Simulation summary

| Crystal | Space group | Case | Functional | Remark | Formation energy [eV] |
|---|---|---|---|---|---|
| Au2BaCaMg | No. 119 | neutral vacancy on the Au sublattice, 25-atom cell, chemical potentials of the pure elements | SevenNet-0 (machine-learned potential) | - | 1.53 |
| ordered SrPd2Ga1.5Al0.5 | No. 115 | neutral Pd-on-Ga antisite defect (4-fold site), 40-atom cell, chemical potentials of the pure elements | r2SCAN | - | 0.40 |
| Pd3Pt3Ti2 | No. 194 | neutral Pd-on-Ti antisite defect (site 1 of 2), 48-atom cell, chemical potentials of the pure elements | BEEF-vdW | doubtful: it includes the strain energy of another functional's geometry | 2.95 |
| SrAg5 | F-43m | neutral O interstitial, 24-atom cell, Ag-rich | PBEsol | - | -1.57 |
| LiCaSb | Pnma | neutral Li vacancy, 24-atom cell, from the pure elements | PBEsol | - | 1.55 |
| Ag9In4 | No. 215 | neutral Ag self-interstitial, 52-atom supercell, Ag-rich conditions | LDA | doubtful: it includes the strain energy of another functional's geometry | 0.60 |
| ZnGaNO | Pmc21 | neutral Zn-on-Ga antisite, 32-atom cell, from the pure elements | PBEsol | - | 2.51 |
| Mo4S7Te | Cm | neutral Mo vacancy (site 2 of 4), 24-atom cell, from the pure elements | rev-vdW-DF2 | - | 5.01 |
| barium metavanadate | No. 12 | neutral vacancy on the O sublattice (site 3 of 3), 27-atom cell, chemical potentials of the pure elements | r2SCAN | doubtful: it includes the strain energy of another functional's geometry | 4.57 |
| Cd6HgS5Se2 | R3m | neutral S vacancy (site 3 of 5), 42-atom cell, from the pure elements | r2SCAN | - | 3.13 |
| GaAl3As4 | I-42m | neutral Ga-on-Al antisite (site 2 of 2), 32-atom cell, from the pure elements | TM | doubtful: it includes the strain energy of another functional's geometry | 0.20 |
| ordered Cd0.8Hg0.2Te | No. 8 | neutral Hg-on-Te antisite defect (site 5 of 5), 30-atom cell, chemical potentials of the pure elements | r2SCAN+D3(BJ) | - | 2.55 |
| NPtSbSr2 | No. 123 | neutral vacancy on the Sb sublattice, 30-atom cell, chemical potentials of the pure elements | r2SCAN+SOC | doubtful: it includes the strain energy of another functional's geometry | 1.45 |
| LaN4NbSr2 | No. 31 | neutral vacancy on the N sublattice (site 1 of 3), 32-atom cell, chemical potentials of the pure elements | r2SCAN | - | 3.57 |
| CuMgSb | No. 36 | neutral Mg-on-Sb antisite defect, 24-atom cell, chemical potentials of the pure elements | SevenNet-l3i5 (machine-learned potential) | - | 0.73 |
| Ag2Al3Ni | No. 187 | neutral vacancy on the Ni sublattice, 24-atom cell, chemical potentials of the pure elements | PBEsol | - | 1.25 |